Computed values

formula	space group	functional	enthalpy of formation [eV/atom]
tetragonal In4AgMg5	P4/mmm	r²SCAN	-0.1